Computed values

1. AlN (space group F-43m), Zr substituting for Al, 1 in 27: r²SCAN (remark: doubtful) total spin magnetic moment of the cell 0.333 μ_B, highest spin moment of any atom 0.028 μ_B
2. Ba3NiN2O (space group #123), chlorine at the oxygen position, 1/4 substitution: r²SCAN (remark: doubtful: the moment doesn't fit the electron count, so bands are partly filled on this k-mesh) total spin magnetic moment of the cell 7.293 μ_B, highest spin moment of any atom 1.015 μ_B
3. chalcopyrite magnesium germanium phosphide, nickel at the germanium position, 1/8 substitution: r²SCAN total spin magnetic moment of the cell 1.997 μ_B, highest spin moment of any atom 0.801 μ_B
4. α-molybdenum(VI) oxide (space group #62), lithium at the molybdenum position, 12.5% Li-doped: SCAN+rVV10 total spin magnetic moment of the cell 1 μ_B, highest spin moment of any atom 0.839 μ_B
5. Dion–Jacobson layered perovskite CsBiNb2O7, phosphorus at the oxygen position (site 4 of 4), 1/28 substitution: GGA-PBEsol total spin magnetic moment of the cell 1 μ_B, highest spin moment of any atom 0.363 μ_B
6. Ag2GaBO4 (space group #82), cadmium at the gallium position, 1/5 substitution: SCAN+rVV10 total spin magnetic moment of the cell 1 μ_B, highest spin moment of any atom 0.086 μ_B
7. CrAlF6 (space group #148), neutral copper at an interstitial site, calculated in a cell of 32 atoms: N12 total spin magnetic moment of the cell 13 μ_B, highest spin moment of any atom 3.014 μ_B
8. In2Te5 (space group P1), C substituting for In (site 2 of 2), 1 in 8: HSE06+D3(BJ) (remark: doubtful) total spin magnetic moment of the cell 0.000 μ_B, highest spin moment of any atom 0.000 μ_B
9. LiNbFeSn (space group #216), neutral tin antisite on the niobium site, calculated in a cell of 32 atoms: GGA-PBEsol (remark: doubtful: the moment doesn't fit the electron count, so bands are partly filled on this k-mesh) total spin magnetic moment of the cell 0.597 μ_B, highest spin moment of any atom 0.132 μ_B
10. Li8N2Te (space group I41md), Br substituting for Te, 1 in 4: r²SCAN total spin magnetic moment of the cell 1 μ_B, highest spin moment of any atom 0.053 μ_B
11. Rb2Sb2SSe3 (space group P1), Bi substituting for Se (site 2 of 3), 1 in 12: DFT-LDA total spin magnetic moment of the cell 1 μ_B, highest spin moment of any atom 0.641 μ_B
12. K2VCl3F (space group #71), sulfur at the chlorine position (next to 1 V), 1/15 substitution: r²SCAN (remark: not the ground state) total spin magnetic moment of the cell 14 μ_B, highest spin moment of any atom 2.363 μ_B
13. cesium calcium iodide (space group #63), tellurium at the iodine position (5-fold site), 1/18 substitution: BEEF-vdW total spin magnetic moment of the cell 1.002 μ_B, highest spin moment of any atom 0.421 μ_B
14. Ti10Ga3As3 (space group P-62m), V substituting for Ti (next to 2 As, 3 Ga and 10 Ti), 1 in 20: r2SCAN+rVV10 (remark: doubtful) total spin magnetic moment of the cell 0.135 μ_B
15. SnI2O6F2, chlorine at the oxygen position (site 1 of 3) in a sheet, 1/18 substitution: r2SCAN+rVV10 total spin magnetic moment of the cell 1 μ_B, highest spin moment of any atom 0.156 μ_B
16. LaAlGeO5 (space group #15), neutral lanthanum-site vacancy, calculated in a cell of 32 atoms: AM05 total spin magnetic moment of the cell 3 μ_B, highest spin moment of any atom 0.733 μ_B